Simulation summary

ScGaN2 [No. 166] was studied in PET-MAD-S 1.6 (machine-learned potential), where its energy relative to the ordered C2 structure equals -23.35 meV per atom.
SnGeTe2 [No. 12] (R-3m ordered phase) was studied in RPBE (remark: doubtful: it includes the strain energy of another functional's geometry), where its energy relative to the ordered C2 structure equals -1.659 meV per atom.